K2MgCrF6 (P4/mmm, No. 123) / HSE / narrowing of the HSE06 gap on aligning the spins 0.97 eV / HSE06 gap with parallel spins 2.92 eV
RbCr2SbO6 (Cmcm, No. 63) / HSE / narrowing of the HSE06 gap on aligning the spins 0.33 eV / HSE06 gap with parallel spins 4.42 eV
chromium antimonate (P21/c, No. 14) / HSE / narrowing of the HSE06 gap on aligning the spins 0.39 eV / HSE06 gap with parallel spins 3.28 eV
MnF2 (Fm-3m) / HSE / narrowing of the HSE06 gap on aligning the spins 0.69 eV / HSE06 gap with parallel spins 4.61 eV
BiMnO2Br (P4mm, No. 99) / HSE / narrowing of the HSE06 gap on aligning the spins 0.54 eV / HSE06 gap with parallel spins 1.46 eV
rock salt manganese(II) oxide (Fm-3m, No. 225) / HSE / narrowing of the HSE06 gap on aligning the spins 1.65 eV / HSE06 gap with parallel spins 1.25 eV
Cs3FeF6 (Fm-3m, No. 225) / HSE / narrowing of the HSE06 gap on aligning the spins 0.20 eV / HSE06 gap with parallel spins 5.13 eV
brownmillerite-type Sr2MnAlO5 / HSE / narrowing of the HSE06 gap on aligning the spins 1.94 eV / HSE06 gap with parallel spins 0.93 eV
Rb2MgCrF6 (P4/mmm, No. 123) / HSE / narrowing of the HSE06 gap on aligning the spins 0.94 eV / HSE06 gap with parallel spins 2.95 eV
Ni2InSbO6 (R3, No. 146) / HSE / narrowing of the HSE06 gap on aligning the spins 0.38 eV / HSE06 gap with parallel spins 2.57 eV
LiLa2FeO6 (R-3, No. 148) / HSE / narrowing of the HSE06 gap on aligning the spins 0.18 eV / HSE06 gap with parallel spins 2.49 eV
FeGa3O6 (Cm) / HSE / narrowing of the HSE06 gap on aligning the spins 0.55 eV / HSE06 gap with parallel spins 3.34 eV
Cs2PbNiF6 (Fm-3m, No. 225) / HSE / narrowing of the HSE06 gap on aligning the spins 0.43 eV / HSE06 gap with parallel spins 5.11 eV
NaCr5S8 (P2/m, No. 10) / HSE / narrowing of the HSE06 gap on aligning the spins 0.39 eV / HSE06 gap with parallel spins 1.16 eV
inverse trirutile Cr2TeO6 / HSE / narrowing of the HSE06 gap on aligning the spins 0.41 eV / HSE06 gap with parallel spins 3.08 eV
cubic perovskite KMnF3 (Pm-3m) / HSE / narrowing of the HSE06 gap on aligning the spins 1.35 eV / HSE06 gap with parallel spins 3.75 eV